Q: What does DFT (PBEsol) give for chalcopyrite cadmium silicon arsenide [#122] (remark: without LO-TO splitting)?
A: The highest-frequency Γ mode without LO–TO splitting is 381 cm^-1.

Q: What does DFT (PBEsol) give for ordered Hf0.5Zr0.5O2 [#65] (-2% biaxial strain in the (001) plane)?
A: The distance from O to its farthest first-shell neighbor is 2.090 Å and the perpendicular strain ε_⊥ along the (001) normal is 1.389 %.

Q: What does DFT (PBE) give for K3Cu3As2 [#166] (+1.5% biaxial strain in the (0001) plane)?
A: The calculated VBM–CBM gap is 1.30 eV.

Q: What does PET-OMat-S (machine-learned potential) give for V2Se5 [P2/m] (at 3 GPa)?
A: The relative enthalpy ΔH vs. the I4/mmm polymorph is -302.0 meV atom⁻¹.